{"compound": "BaCuFeO3", "space_group": "I4/mmm", "method": "r²SCAN+U", "volume [Å3/atom]": 14.2}
{"compound": "NiHfTe4", "space_group": "P2/m", "method": "r²SCAN+rVV10", "volume [Å3/atom]": 26.1}
{"compound": "Bi2Mn4O9", "space_group": "C2/c", "method": "HSE", "volume [Å3/atom]": 12.2}
{"compound": "Ta3Si", "space_group": "P42/n", "system": "non-spin-polarized", "method": "r²SCAN+rVV10", "volume [Å3/atom]": 16.7}